* loss of a C atom from CH2C* to the Al-terminated Al3Ti(110) surface, leaving CH2* + C*: harmonic transition-state theory on optB88-vdW//rev-vdW-DF2 (remark: the same calculation in rev-vdW-DF2 missed its lab check on barriers; the saddle has no imaginary mode on a rigid slab) log10 of the rate constant of the forward reaction in s⁻¹ at 200 °C -1.6, log10 of the rate constant of the forward reaction in s⁻¹ at 300 °C 1.0, log10 of the rate constant of the forward reaction in s⁻¹ at 400 °C 2.9, log10 k_b (s⁻¹ per site, unit coverages) at 300 °C 5.4
* amorphous InGaZnO4, In atom (bonded to 5 O; to 6 O without the defect; 2.37 Å from the defect) at an O vacancy (charge +2; the missing O was bonded to 2 In and 2 Zn; nearest metals Zn at 2.2 Å, In at 2.4 Å, In at 2.4 Å, Ga at 3.0 Å and Zn at 3.5 Å): HSE06 on r2SCAN geometries (remark: such values missed their lab check, which had only other elements; a learned potential made the glass; includes a lasting rearrangement of the glass) ¹¹⁵In C_Q 355 MHz
* the asymmetric 61° grain boundary (2 4 -3)/(-1 -5 3) in C54 TiSi2, with a the shortest axis and c the longest: r2SCAN meta-GGA area-normalised excess volume 0.17 angstrom, shortest silicon-silicon distance 2.31 angstrom, minimum Si-Ti distance 2.37 angstrom, shortest titanium-titanium distance 2.79 angstrom
* bare Ru(0001), NH3 adsorbed on a full inhibitor layer of butanethiol (bound by BuSH → C4H9S* + ½ H2; 5.7 per nm²), 1.57 nm² cell: rev-vdW-DF2//r2SCAN+rVV10 (remark: r2SCAN+rVV10 missed its lab check on layers' densities and losses; includes a rearrangement of the surface) non-dissociative adsorption energy (negative if bound) 0.02 eV
* FeSi-type RuSi, C interstitial (C_i), μ_i = μ_i(pure element) for every species: rev-vdW-DF2 with HSE06 band edges (remark: an unsure finite-size correction; a lower state may be missing; not checked against measurements) defect formation energy E^f for a mid-gap Fermi level 3.98 eV, lowest-formation-energy charge state at midgap 0.00 e
* dried amorphous SiO2, with strained, exposed Si and 1.4 free OH per nm², (cyclopentadienyl)tris(dimethylamido)hafnium adsorbed, 1.45 nm² cell, gas at 10 Pa: transition-state theory on rev-vdW-DF2//r2SCAN+rVV10 (remark: not checked against measurements; one patch of a glass that a learned potential made; the adsorbed molecule has a nearly broken bond; the slab has a lower form) log10 of the equilibrium fractional coverage of the molecular (non-dissociated) precursor state at 250 °C, ignoring its reactions 0.0
* In4AsP3 [P-43m], interstitial Ti, an ordered alloy: DD-RSH-CAM (remark: a lower state may be missing; this method missed its lab check on levels) emission linewidth at 300 K for electron capture by the +3 charge state 0.23 eV
* anti-NiAs-type MoH: optB88-vdW//rev-vdW-DF2 (remark: not checked against measurements) harmonic-phonon reaction free energy for formation from solid Mo and H2 gas (200 °C, 1 bar) 0.179 eV/atom, harmonic-phonon reaction free energy for formation from solid Mo and H2 gas (300 °C, 1 bar) 0.212 eV/atom, harmonic-phonon reaction free energy for formation from solid Mo and H2 gas (400 °C, 1 bar) 0.244 eV/atom
* a free-standing (10-10) film of 6 cation layers cut from α (corundum, R-3c) Al2O3, indexed on a 4.8 × 4.8 × 13.0 Å cell, bare: LDA on r2SCAN+rVV10 geometries (remark: not checked against measurements) surface energy (mean of both faces) 2.57 J/m2, energy relative to the bulk α (corundum, R-3c) phase 822.2 meV per cation, unsigned vacuum potential jump ΔV_vac between opposite faces 0.00 eV
* beta-Si3N4 [P63/m], vacancy–Ti complex (V_N–Ti_Si), q = -1, N site (3 × Si, 1.73 Å): r2SCAN meta-GGA (remark: the vacancy's electrons may be shared out unevenly) avg. Bader charge (2 Si sites, 2.1 Å from defect center) 1.98 e, avg. Bader charge (3 N sites, 2.4 Å from defect center) -2.13 e, q_Bader(N) for one atom 2.8 Å from the defect center -2.31 e, avg. Bader charge (2 N sites, 2.9 Å from defect center) -2.30 e, avg. Bader charge (2 Si sites, 3.1 Å from defect center) 3.08 e, avg. Bader charge (2 N sites, 3.1 Å from defect center) -2.31 e
* fluorinated MgO(111), with 13.1 bridging F per nm², surface Mg atom (bonded to 3 F and 2 O, and to O of the adsorbate; 0.6 Å below the adsorbate-free surface's top heavy atom; one of 3 alike) beside adsorbed atomic O, θ = 1.09 nm⁻²: r2SCAN ΔSCF on r2SCAN+rVV10 geometries (remark: its lab check passed, but had no case like this; its calibration, in a metal, may not carry over; a bond of the surface opens) E_B(Mg 2p3/2) (adsorbate-free surface E_vac = 0, calibrated to one experimental line) 56.95 eV
* Zr4Al3 [P6/mmm], Zr excess of 0.2 at.%: RPBE + transition-state theory with r2SCAN vibrations (remark: the same calculation in r2SCAN missed its lab check on diffusion in compounds; leaves out a mechanism that could be faster; a lower path may exist) activation energy for net-transport (non-tracer) diffusion of Al in the basal plane at 300 °C 2.12 eV, common logarithm of the basal-plane net-transport diffusivity (not the tracer value) of aluminum in cm²/s at 100 °C -32.1, common logarithm of the basal-plane net-transport diffusivity (not the tracer value) of aluminum in cm²/s at 300 °C -22.1, common logarithm of the basal-plane net-transport diffusivity (not the tracer value) of aluminum in cm²/s at 400 °C -19.3
* PbTe [Fm-3m], 1/2[1-10](110) slip: LDA on r2SCAN geometries (remark: not checked against measurements; the crystal is soft or unstable, so it depends on the cell's height) γ_us (normal relaxation only) 440 mJ/m²
* Cu adatom on free-standing 1L 1H-WS2 with a WS6 nanopore (one W and all six S bonded to it absent), where the atom settles on the sheet: r2SCAN+rVV10 (remark: this method missed its lab check) vertical distance from the sheet midplane 0.00 angstrom
* Pca2₁ Hf0.5Zr0.5O2 with 12.5% Ce on the cation sites, zero stress, one Hf14Zr14Ce4O64 SQS supercell, coherent switching path through the t-phase: DFT-LDA (remark: not checked against measurements) relative energy of the reversed state (initial state = 0, dopants not redistributed) 3.6 meV per formula unit, P_sp (half the switching charge along c) 50.1 μC/cm²
* Mo3Si [Pm-3n], freestanding [100]-oriented nanowire, 0.55 nm in diameter,, 8 atoms/cell, cell formula Mo6Si2, 300 K, I ∥ wire axis: RPBE on rescaled r2SCAN geometries (remark: not checked against measurements) ballistic quantum conductance at ΔE_F = -0.2 eV 3.73 G₀, ballistic quantum conductance at ΔE_F = -0.1 eV 2.53 G₀, ballistic quantum conductance at ΔE_F = +0.1 eV 2.27 G₀, ballistic quantum conductance at ΔE_F = +0.2 eV 2.82 G₀
* amorphous multicomponent oxide with In, Ga and Zn cations in a mole ratio of 2:1:2, Zn atom (bonded to 4 O at 1.91 to 1.99 Å), quenched, defect-free, sample ID 2: r2SCAN with semicore states (remark: such values missed their lab check; a learned potential made the glass) zinc-67 quadrupolar coupling C_Q -16.3 MHz
* NiAl (CsCl prototype), Σ3 (112)[1-10] symmetric tilt grain boundary, P on Ni site, Ni substitutional site, 2.4 Å off the boundary plane, 1 solute/0.80 nm²: r2SCAN meta-GGA (remark: not checked against measurements) bulk-to-segregation-site energy difference for the solute, substitutional in bulk NiAl as reference (negative = exothermic segregation) -0.02 eV
* Br⁻ + NbO⁺ ion-pair channel of gas-phase NbOBr under electron impact: CCSD(T)//ωB97X-D3(BJ) (remark: not checked against measurements; some of this molecule's thresholds have a large triples correction) thermodynamic threshold energy at 0 K 7.74 eV
* OH- and H-passivated Si(100)-2×1 (one of each per dimer, OH lining one side of the row and H the other), O atom (in MoO2; bonded to Mo; one of 2 alike) of the adsorbed product of the step O-H* + O-MoO2Cl* → (O)2MoO2* + HCl (earlier: MoO2Cl2 binds at O-H and loses Cl as HCl), θ = 0.85 nm⁻²: r2SCAN on r2SCAN+rVV10 geometries (remark: the product may have lower forms; less sure, as electrons probably drifted into a level that the hole pulls down) Bader charge on O in the core-hole state, including the charge of the hole -0.51 e, increase in the adsorbate's Bader electron population with the core hole (an overestimate of the charge transfer) 0.53
* Al,Gd-codoped polar orthorhombic (Pca2_1) ZrO2 with Al on 3.12% and Gd on 3.12% of the cation sites and compensating vacancies on 1.56% of the O sites, zero stress, one Zr30AlGdO63 special quasirandom structure (SQS): HSE06 hybrid DFT mean static relative permittivity at constant strain 25.4, static dielectric constant for E ∥ a (long axis), clamped cell 20.4, strain-clamped static dielectric constant ε_bb 27.1, polar-axis (c) static dielectric constant, strain-clamped 28.9
* bare rutile TiO2(110), C atom (in C2H6N; bonded to 3 H and N; one of 2 alike) of the adsorbed product of the step SiMe3(NMe2) → SiMe3* + NMe2*, coverage 0.87 per nm²: r2SCAN+rVV10 (remark: the product may have lower forms) length of the shortest carbon–hydrogen bond 1.09 angstrom, longest C-H bond distance 1.10 angstrom, C–N bond length 1.45 angstrom, height z (z = 0 at the top heavy atom of the adsorbate-free surface) 1.7 angstrom
* PH3 on bare C-type (bixbyite) Y2O3(111), intact molecule, surface coverage 0.52 nm^-2: ωB97M-V//r2SCAN+rVV10 (remark: not checked against measurements) E_ad (negative values indicate attraction to the surface) -0.64 eV
* Cl/Ir(111) with 1.3 Cl atoms nm⁻² adsorbed on the originally clean surface, reaction Cl(g) → Cl(surface), surface unit cell of 0.76 nm²: RPBE//r2SCAN+rVV10 (remark: r2SCAN+rVV10 missed its lab check) average reaction energy from zero to this coverage -2.54 eV